Calculated properties

| Compound | Symmetry | Case | Functional | Mean distance from N to 3 Mo neighbours (for the defect's N) [Å] | Mean distance from F to 3 Mo neighbours (for the defect's F) [Å] |
|---|---|---|---|---|---|
| 2H-MoS2 | P63/mmc, no. 194 | F_S-N_S pair, 2H phase, experimental lattice constants, charge state 0, C_3v symmetry | HSE06 | 1.965 | 2.261 |